Simulation summary

We ran HSE06 on Pt substituting for Zr (PtZr) in baddeleyite (zirconia) (charge -1, spin 1/2, about C1 symmetry, nucleus: O with 1 Pt at 1.99 Å and 2 Zr at 2.06 to 2.09 Å, 1.99 Å from the atom with the most spin) (remark: this charge is never the stable one) and found that its principal component of A(¹⁷O) with the smallest absolute value is -3.73 MHz, its principal component of A(¹⁷O) with the second-largest magnitude is -3.94 MHz, its largest-magnitude principal value of the ¹⁷O hyperfine tensor is -10.9 MHz and its core-polarization contribution to the ¹⁷O isotropic hyperfine coupling constant is 1.16 MHz.
We ran HSE06 on Y on Hf's site next to Y on Hf's site in HfO2 in Pca21 (charge -1, spin 1/2, about C1 symmetry, nucleus: O with 2 Hf at 2.12 to 2.15 Å, 1 O at 2.37 Å and 1 Y at 2.38 Å, with the most spin) (remark: this charge is never the stable one; the electron may be partly the host's own) and found that its principal component of A(¹⁷O) with the smallest absolute value is 53.9 MHz, its principal component of A(¹⁷O) with the second-largest magnitude is 55.2 MHz, its largest-magnitude principal value of the ¹⁷O hyperfine tensor is -258 MHz and its core-polarization contribution to the ¹⁷O isotropic hyperfine coupling constant is 89.0 MHz.